Calculated properties

formula; symmetry; case; functional; remark; result
neutral hydrolysis in water of the Si–C linkage in SiF3–CH2OH (cluster model of a low-k film as made or after plasma exposure); -; pure water, 3 explicit water molecules added, via the associative pathway; PBE0-D3(BJ)/SMD//B3LYP-D4; "this method missed its lab check; the change with temperature is unreliable"; "lg(k/s⁻¹) per bond from Eyring theory in pure H2O at 80 °C -7.2; lg(k/s⁻¹) per bond from Eyring theory in pure H2O at 160 °C -5.1"
2H-MoS2; P63/mmc; Ti on Mo's site next to interstitial H, 2H polytype, at the measured lattice, charge -1, Cs symmetry, local vibrational mode: the 3rd highest of 3, a bend or wag of H across its bond to S; r2SCAN; the structure may be metastable in r2SCAN; vibrational isotope shift Δν in the harmonic approximation with one S lying 1.35 Å from the defect's H changed from ³²S to ³⁴S -1.9 cm-1
amorphous In-Ga-Zn oxide (In:Ga:Zn = 2:3:1); -; "Ga atom (bonded to 5 O; 3.95 Å from the defect) at interstitial H (charge -1; as a hydroxyl; nearest metals Ga at 2.3 Å, Zn at 2.5 Å, In at 2.6 Å, Ga at 3.1 Å and In at 3.1 Å)"; HSE06 on r2SCAN geometries; "such values missed their lab check; a learned potential made the glass; metals trap two of the electrons, and in HSE06 such forms are almost never as stable as charge +1; includes a lasting rearrangement of the glass"; ⁷¹Ga QCC (C_Q) 13.3 MHz
ferroelectric orthorhombic HfO2; -; O_i–Zr_Hf, q = +1, S = 1/2, approximately C1 symmetry; PBEsol on HSE06 geometries; "this charge is never the stable one; the electron may be partly the host's own"; "total hafnium spin population 0.00 electrons; total oxygen spin population 1.00 electrons; total zirconium spin population -0.01 electrons"
AlN; -; V_Al–Sc_Al, charge 0, spin 3/2, about Cs symmetry, nucleus: N with 3 Al at 1.87 to 1.89 Å, with the most spin, mean of 2 alike; HSE06; -; "¹⁴N principal hyperfine coupling constant (smallest in magnitude) -1.19 MHz; ¹⁴N principal hyperfine coupling constant (middle by magnitude) -1.26 MHz; ¹⁴N HFC tensor principal value of greatest magnitude 33.4 MHz; core-polarization correction to the ¹⁴N Fermi-contact hyperfine coupling -11.5 MHz"
gaseous OsMe2; -; name: dimethylosmium; G0W0@ωB97X-D3(BJ)//ωB97X-D3(BJ); not checked against measurements; "E_B of occupied level 1 (numbered from the HOMO, degenerate levels grouped) 7.2 eV; E_B of occupied level 2 (numbered from the HOMO, degenerate levels grouped) 7.3 eV; E_B of occupied level 3 (numbered from the HOMO, degenerate levels grouped) 8.2 eV; E_B of occupied level 4 (numbered from the HOMO, degenerate levels grouped) 8.3 eV; E_B of occupied level 5 (numbered from the HOMO, degenerate levels grouped) 8.8 eV; E_B of occupied level 6 (numbered from the HOMO, degenerate levels grouped) 8.9 eV"
adsorbed Ta(CH3)3Cl2 on the aluminum-terminated (110) surface of Al3Ta already bearing 5.0 C2H5 per square nanometer; -; A = 1.4 nm²; RPBE//rev-vdW-DF2; the same calculation in rev-vdW-DF2 missed its lab check on clean surfaces; binding energy to the surface (negative if bound) 0.26 eV
4H-SiC; P63mc; P on Si's site next to interstitial F, 4H polytype, charge +1, spin 1/2, on the quasi-cubic site of Si, about C1 symmetry, nucleus: Si with 4 C at 1.87 to 1.89 Å, 4.39 Å from the atom with the most spin; r2SCAN on HSE06 geometries; this charge is never the stable one; N↑ − N↓ in the atom's Voronoi cell 0.015 electrons
second transition state for Zr–O bond cleavage in Zr(OH)F2-OZr(OH)3 (ZrO2 cluster model) by HF in aqueous solution; -; "3 further explicit waters, etchant at 1 mol/L, a path on which the metal first binds the new group; at this point: H transfer"; ωB97M-V/SMD//B3LYP-D4; -; "Wiberg bond index (WBI) for the Zr-O bond to the departing group 0.75; charge of the central Zr in Knizia's intrinsic atomic orbital scheme 1.85 e; IAO charge on the leaving O -0.87 e"
amorphous phase of In-Ga-Zn-O with 1:4:1 cation stoichiometry; -; "O atom (bonded to 2 Ga and 1 Zn; 2.84 Å from the defect) at interstitial H (charge -1; as H on metal; nearest metals Ga at 1.7 Å, Zn at 1.9 Å, Ga at 2.5 Å, Ga at 2.6 Å and Ga at 3.2 Å)"; r2SCAN; "such values missed their lab check; a learned potential made the glass; usually not the lowest form at this charge"; "oxygen-17 quadrupolar coupling C_Q 5.43 MHz; asymmetry parameter of the nuclear quadrupole interaction 0.89"
GaInO4Zn; #10; Rh_Ga defect, Ga and Zn ordered in rows, charge 0, spin 1, about Cs symmetry, nucleus: O with 1 Ga at 1.87 Å, 2 Zn at 1.97 to 2.25 Å and 1 Rh at 2.05 Å, 2.05 Å from the atom with the most spin, mean of 2 alike; HSE06; -; "¹⁷O A_iso -28.5 MHz; electron–nuclear dipolar coupling constant T for ¹⁷O (A∥ = A_iso + 2T) -6.31 MHz; ¹⁷O quadrupole coupling constant 5.38 MHz; nuclear quadrupole coupling asymmetry η 0.42; N↑ − N↓ in the atom's Voronoi cell 0.143 electrons; s-projected spin magnetization within the atom's PAW sphere 0.007 electrons"
aqueous-phase deprotonation step [CeF3(H2O)4] → [CeF3(OH)(H2O)3]⁻ + H⁺; -; -; PBE0-D3(BJ)/SMD//B3LYP-D4 with 12 explicit outer waters; "the same calculation in ωB97M-V/SMD missed its lab check; the method's mean absolute error on like measurements is 2.2 log units"; −log K_a at 25 °C 12.1
Si3H8* → SiH3SiH2* + SiH3* on tetragonal MoSi2(112) (Si-terminated) with 9.7 CO/nm² preadsorbed; -; A = 1.24 nm²; RPBE//rev-vdW-DF2; "the layer has a lower arrangement that the search missed; the surface itself rearranges; counts from the reactant's rearranged layer; may include a further rebuilding of the surface; only an estimate, as no saddle converged"; saddle-point energy with respect to the gaseous reactant 3.39 eV
clean Ni(111); -; ordered monolayer of the thiol C6H6S (R-SH → RS* + ½ H2, R = phenyl), Γ = 3.21 molecules nm⁻², 1/cell; r2SCAN+rVV10 on rev-vdW-DF2 geometries; "not checked against measurements; uncertain by about 0.2 μB; a ring has leant over, and binds through its carbons"; m_spin(coated FM slab) − m_spin(uncoated FM slab) -1.2 μB per molecule
tetragonal O3SrTi; #140; Co_Ti defect, charge -1, spin 2, about C1 symmetry, nucleus: O with 1 Ti at 1.87 Å, 1 Co at 2.02 Å and 2 Sr at 2.66 to 2.67 Å, 2.02 Å from the atom with the most spin; r2SCAN on HSE06 geometries; "the ground state is unsure; some of the distortion may be the host's own; in a test radical the isotropic part was over 25% off the all-electron value"; "¹⁷O A_iso -16.3 MHz; electron–nuclear dipolar coupling constant T for ¹⁷O (A∥ = A_iso + 2T) -2.56 MHz"
F2Mg; #136; rutile-type, [001] shear of (110) planes, otherwise stress-free; r2SCAN; this method missed its lab check; "theoretical strength in shear τ_th (first local maximum of the Cauchy stress) 11.0 GPa; ideal-strength-to-shear-modulus ratio 0.187"
GaN; -; V_Ga–Al_Ga, N↑ − N↓ equivalent to 1 μB at q = -2 and 0 μB at q = -3; HSE06 + one-dimensional multiphonon theory; such values missed their lab check badly, and real capture can be far faster; "electron capture cross section by direct multiphonon emission at 300 K for the defect in charge state -2 2e-20 cm²; electron capture cross section by direct multiphonon emission at 150 K for the defect in charge state -2 2.1e-21 cm²; electron capture cross section by direct multiphonon emission at 450 K for the defect in charge state -2 5.7e-20 cm²; C_n (300 K, direct multiphonon capture, defect charge q = -2 before capture) 5.1e-13 cm³/s; local Arrhenius activation energy of the electron-capture cross-section σ_n at about 300 K, trap charge -2 before capture 0.07 eV"
β-Si3N4(0001) surface with 6.0 NH2 and 6.0 NH groups per nm²; -; "C atom (in C8H20N3W; bonded to 3 H and C; one of 6 alike) of the adsorbed product of the step N-W(NtBu)2(NMe2)* + NH3 → N-W(NtBu)2(NH2)* + HNMe2 (earlier: W(NtBu)2(NMe2)2 binds at N-H and loses NMe2 as HNMe2), at a coverage of 0.67/nm²"; r2SCAN ΔSCF on r2SCAN+rVV10 geometries; "its lab check passed, but had no case like this; the product may have lower forms"; C 1s core-level binding energy (CLBE, from the surface's pre-adsorption vacuum level, aligned to one measured peak) 288.94 eV
aqueous-phase B–O bond scission by H2O in the B(OH)2–OSi(OH)3 cluster model of borosilicate glass; -; 1 additional explicit water molecule(s), neat water, associative pathway; ωB97M-V/SMD//B3LYP-D4; this method missed its lab check; "electronic energy of the reactant complex relative to the isolated reactants -37.9 kJ/mol; relative electronic energy of TS1 (B–O bond forming, separated reactants = 0) -10.8 kJ/mol; electronic energy of the intermediate adduct with respect to the isolated reactants -14.6 kJ/mol; E_el(TS2, B–O breaking and 2 H transfers) − E_el(separated reactants) 36.9 kJ/mol; ΔE_el(separated reactants → product complex) -37.3 kJ/mol"
Ga–O bond cleavage in Ga(OH)2(H2O)-OGa(OH)2(H2O) (a cluster model of Ga2O3) by HF2⁻ in aqueous solution; -; 3 added explicit waters, c(etchant) = 1 mol/L, via initial addition of the new group to the metal; ωB97M-V/C-PCM//B3LYP-D4; "this method missed its lab check; includes the metal's uptake of water; the metal may hold too few waters; forms with a further bridge, which can be much lower, were left out"; "G(reactant complex) − G(separated reactants) at 25 °C -12.1 kJ/mol; Gibbs energy of activation Δ‡G for TS1 measured from the isolated reactants (formation of the Ga-F bond, 25 °C) -8.7 kJ/mol; Gibbs free energy of the first intermediate (bond intact, new non-water ligand on the metal) relative to the separated reactants at 25 °C -32.4 kJ/mol"
bare Ta(110); -; "Ta atom (in Cl4Ta; bonded to 4 Cl, and to Ta of the surface) of the adsorbed product of the step TaCl5 → TaCl4* + Cl*, coverage 0.81 per nm²"; PBEsol ΔSCF on r2SCAN+rVV10 geometries; "its lab check passed, but had no case like this; the product may have lower forms; less sure for a transition metal in a compound"; "BE(Ta 4f7/2) relative to the Fermi edge with single-line experimental calibration 23.04 eV; binding energy offset of the tantalum 4f7/2 photoemission peak from the substrate's own peak 1.48 eV"
Si(111)(2×2) + 2.6 Br/nm², adsorbed on the bare adatom–rest-atom surface; -; removal of one surface atom as SiBr(g), cell area 1.53 nm²; HSE06//r2SCAN+rVV10; "not checked against measurements; an upper bound"; energy cost of removal at the easiest site found, with any ligands abstracted from the surface 4.21 eV
O at the asymmetric 52.2° grain boundary (3 -4 0)/(2 -11 10) (Σ75) in CsCl-type NiAl; -; lowest arrangement found, 1.63 solute atoms per nm²; r2SCAN; "not checked against measurements; the solute changed the boundary's structure; counted from an added atom in the bulk, though it's lower there on a host's site; a lower structure may exist; may depend on the cell's size"; segregation energy from an interstitial site in bulk NiAl (negative if bound) (mean per solute atom) -2.76 eV
bixbyite O3Y2; -; V_O–N_O, charge 0, spin 1/2, about C1 symmetry, nucleus: Y with 5 O at 2.18 to 2.27 Å, 4.21 Å from the atom with the most spin; r2SCAN on HSE06 geometries; "hardly checked against measurements for such a metal; the orbital term is left out, and may be large; the isotropic part lacks core polarization"; "isotropic HFCC of ⁸⁹Y -57.7 MHz; ⁸⁹Y dipolar hyperfine coupling constant T (A∥ = A_iso + 2T) -6.68 MHz"